First-principles data

Task: estimate the DFT-HSE06 result for Ruddlesden-Popper Sr2SnO4 (I4/mmm) (at 3 GPa).
Answer: volume 14.5 Å^3/atom

Q: What does DFT-PBEsol give for Ti2CrIr2CuGa2 (P-4m2, No. 115) (P-4m2 order with 33% unlike pairs)?
A: The volume is 13.6 Å^3/atom.